Calculated properties

r2SCAN run on titanium aluminum tin nitride Ti4AlSnN2 [P-6m2, hexagonal] finished: mean Bader effective charge QB of Ti = 1.39 e, mean Bader effective charge QB of Al = -0.84 e, mean Bader effective charge QB of Sn = -0.91 e, mean Bader effective charge QB of N = -1.91 e